Simulation summary

Within r2SCAN meta-GGA, LaPd2As (Pnma) is found to have a mass density of 8.77 g/cm3, a formation energy with respect to competing phases of 79 meV/atom, a cohesive energy (E_coh) of 4.76 eV per atom and a density of states at the Fermi level of 0.06 per eV per atom.

Within r2SCAN meta-GGA, WMoB (#69) is found to have a mass density of 13.18 g/cm3, a formation energy with respect to competing phases of 47 meV/atom, a cohesive energy (E_coh) of 6.89 eV per atom and a density of states at the Fermi level of 0.60 per eV per atom.

Within r2SCAN meta-GGA, AuHgZn2As2Br2 (Pmma) is found to have a mass density of 6.26 g/cm3, a formation energy with respect to competing phases of 141 meV/atom, a cohesive energy (E_coh) of 2.23 eV per atom and a density of states at the Fermi level of 0.11 per eV per atom.

FeSi-type TcSi was studied in r2SCAN meta-GGA, where its mass density equals 7.83 g/cm3, its formation energy with respect to competing phases equals -18 meV/atom, its cohesive energy (E_coh) equals 5.98 eV per atom and its density of states at the Fermi level equals 0.68 per eV per atom. Experimentally, it has a density of 7.848 g/cm³ (X-ray).

Y4CoGa3 (Pmm2) was studied in r2SCAN meta-GGA, where its mass density equals 5.59 g/cm3, its formation energy with respect to competing phases equals 69 meV/atom, its cohesive energy (E_coh) equals 4.26 eV per atom and its density of states at the Fermi level equals 0.64 per eV per atom.

LiPd2Cu5 (Pbam) was studied in r2SCAN meta-GGA, where its mass density equals 9.02 g/cm3, its formation energy with respect to competing phases equals 9 meV/atom, its cohesive energy (E_coh) equals 3.80 eV per atom and its density of states at the Fermi level equals 0.31 per eV per atom.

VCrC (#18) was studied in r2SCAN meta-GGA, where its mass density equals 6.21 g/cm3, its formation energy with respect to competing phases equals 128 meV/atom, its cohesive energy (E_coh) equals 5.53 eV per atom and its density of states at the Fermi level equals 0.59 per eV per atom.

Within r²SCAN+rVV10, Sc2TiN3 (I4/mmm) is found to have a mass density of 4.70 g/cm3, a formation energy with respect to competing phases of 23 meV/atom, a cohesive energy (E_coh) of 6.78 eV per atom and a density of states at the Fermi level of 0.22 per eV per atom.